We ran rev-vdW-DF2 on the surface reaction RhCl(CO)2* + B* ⟶ Rh(CO)2* + BCl* on the Rh(211) slab (remark: a lower path, on which other bonds change too, may exist; the barrier may be too low, as DFT didn't follow the whole path) and found that its Rh-Cl bond length in the transition state (breaking bond) is 2.63 Å, its forming Cl-B bond distance at the TS is 2.26 Å, its TS imaginary mode frequency with a frozen slab (absolute value) is 147 cm^-1, its net atomic Bader charges summed over the adsorbate in the transition state is -0.26 e and its ZPE correction to the forward barrier is -0.02 eV.
When RhCl(PF3)2* + SiCl3* → Rh(PF3)2* + SiCl4* on Si-terminated RhSi(011) (MnP-type, b < a < c) is calculated with rev-vdW-DF2 (remark: further bonds break past the saddle), the Rh-Cl bond length in the transition state (breaking bond) is 2.82 Å, the forming Cl-Si bond distance at the TS is 2.54 Å, the TS imaginary mode frequency with a frozen slab (absolute value) is 154 cm^-1, the net atomic Bader charges summed over the adsorbate in the transition state is -1.26 e and the ZPE correction to the forward barrier is -0.02 eV.